C16H12MnN2O4 [P-1], (011) surface, ending in NH over H (out of CH), C, C, 2 C (out of C2H) and H, from the bulk band edges by r²SCAN+rVV10 -> ionization potential 5.68 eV
HfSiO4 [I4_1/amd], vacancy–Al defect pair (V(O)–Al(Si)) by HSE06 -> (-1/-2) CTL above the VBM 6.87 eV, (-1/-2) CTL below the CBM 0.37 eV, (-2/-3) CTL above the VBM 6.96 eV, (-2/-3) CTL below the CBM 0.28 eV